Calculated properties

compound  space group  system  theory  remark  result
Al1 P1  F-43m, No. 216  Frank partial at the edge of an interstitial-type faulted loop, Burgers vector b = 1/3⟨111⟩, dislocation line ∥ ⟨110⟩, stacking fault plane (111), most stable core found, periodic dipole array, core–core distance 19 Å  dielectric-dependent r2SCAN hybrid on r2SCAN geometries  the same calculation in HSE06 missed its lab check  highest occupied level relative to the bulk VBM, over both cores (bulk band gap 2.58 eV) 1.21 eV; E_LUMO − E_VBM(bulk), lowest over both cores (bulk E_g = 2.58 eV) 2.06 eV
the aqueous cleavage of the Hf-N bond of Hf(OH)3-NH2 (a cluster model of the oxidised surface of a nitride of Hf) by F⁻  -  3 further explicit waters, etchant at 1 mol/L, a path on which the metal first binds the new group  B3LYP-D4/C-PCM  this method missed its lab check; the metal has fewer neighbors than in many solids, so may react far more easily than its film; the metal may hold too few waters; ωB97M-V's barriers on metals are below measured ones  Gibbs free energy rise ΔG (25 °C, between the two barrier-defining points of ωB97M-V) 42.2 kJ mol⁻¹
the reaction Co(EtCp)2(g) + 2 SiH2I2(g) → CoSi2(s) + 2 cyclo[C(CHCH3)CHCHCHCH](g) + H2(g) + 4 HI(g)  -  -  ωB97M-V with measured sublimation enthalpies and rev-vdW-DF2's formation energy of the solid  this method missed its lab check  ΔH_298K for the reaction 2.44 eV
TiN(001)/amorphous HfO₂/TiN(001)  -  model's 2 Hf atoms bonded to five O in the amorphous HfO2 in a stack  PBEsol on r2SCAN geometries  atoms' shifts narrowly missed their lab check; one small model of the interface; the stack has a lower, rebuilt form; the shift's zero is unsure by a few tenths of an eV; the frozen core made Hf's shifts 21% too large in test molecules  site-averaged initial-state Hf 4f XPS shift relative to the mean line 3 to 5.5 Å away from the metal in amorphous HfO₂ -0.04 eV; lowest Hf 4f binding energy shift in the initial-state approximation, relative to the average binding energy in amorphous HfO₂ at 3–5.5 Å from the metal -0.31 eV; max. initial-state Hf 4f BE shift vs. the mean BE in a-HfO₂, 3–5.5 Å from the metal 0.23 eV
MoO₂ adsorbed on the Si-terminated (112) surface of tetragonal MoSi₂  -  -  detailed balance with unit sticking on optB88-vdW//rev-vdW-DF2  the same calculation in rev-vdW-DF2 missed its lab check on binding energies  log10 k_des (s⁻¹) at 200 °C -44.2; log10 k_des (s⁻¹) at 300 °C -33.3; log10 k_des (s⁻¹) at 400 °C -25.7
amorphous HfO₂ bearing 6.7 OH groups per square nanometer  -  surface Hf atom (bonded to 6 O, and to O of the adsorbate; 3.2 Å below the adsorbate-free surface's top heavy atom; one of 3 alike) beside intact adsorbed Hf(OMe)4, θ = 0.84 nm⁻²  HSE06 ΔSCF on r2SCAN+rVV10 geometries  its lab check passed, but had no case like this; one small patch, and a learned potential made the glass; its calibration, in a metal, may not carry over; less sure for a transition metal in a compound  Hf 4f7/2 BE (vs. E_vac of the adsorbate-free surface, one-point calibration to experiment) 20.75 eV
bare Mo(110)  -  Cl atom (bonded to Ta) of intact adsorbed TaCl5, coverage 0.89 per nm²  r2SCAN on r2SCAN+rVV10 geometries  at best metastable, as a reacted form is lower; a charge-transfer final state, so the main line may lie higher  q_Bader(Cl) with the core hole (hole charge included) 0.01 e; Bader electron gain ΔN of the adsorbate in response to core ionization (overestimates the transferred charge) 0.86
layer-ordered wurtzite AlN with Sc on 16.7% of cation sites, all in every second (0001) cation layer  -  variable-cell relaxation to zero stress, Al₄₀Sc₈N₄₈ supercell, single-domain state  r2SCAN  -  piezoelectric strain coefficient d33 8.5 pm/V; piezoelectric strain coefficient d31 -3.3 pm/V; piezoelectric strain coefficient d15 -2.7 pm/V; d33,f piezo coefficient of a clamped thin film (c-axis direction) 5.85 pm/V
the reaction CO* → C* + O* on Ru(10-15)  -  -  RPBE//rev-vdW-DF2  -  E_TS − E_IS, with the adsorbed reactant as initial state 0.93 eV; transition-state energy referenced to the vapor-phase reactant -0.49 eV
wz-GaN with a cation-site Dy concentration of 16.7%  -  0 GPa, one Ga₄₀Dy₈N₄₈ quasirandom supercell, spatially uniform +P to −P switching through P6_3/mmc  HSE06 on r2SCAN+rVV10 geometries  not checked against measurements  barrier height for polarization switching 369.8 meV per formula unit
gaseous MoCp(allyl)(CO)2  -  -  PBE0-D3(BJ)  -  electric dipole moment 4.24 D; E(HOMO) -5.75 eV; calculated ε_LUMO − ε_HOMO 4.95 eV; zero-point correction 456.1 kJ mol⁻¹; standard entropy S° at 298 K 458 J/(mol K); harmonic wavenumber of the most intense infrared absorption 2060 1/cm
Mo2 N1  I4₁/amd, No. 141  unsupported (001) film with a thickness of 0.79 nm, made, 12-atomic-layer-thick film  r2SCAN  -  DOS at E_F 0.458 states/(eV atom)